First-principles data

- baddeleyite-type hafnium dioxide, Ru_Hf, charge 0, spin 1, about C1 symmetry, nucleus: Hf with 7 O at 2.04 to 2.22 Å, 3.16 Å from the atom with the most spin: HSE06 hybrid DFT (remark: hardly checked against measurements for such a metal; the isotropic part lacks core polarization) ¹⁷⁷Hf isotropic hyperfine parameter a_iso 9.32 MHz, ¹⁷⁷Hf anisotropic hyperfine parameter b (A∥ = a + 2b) 0.53 MHz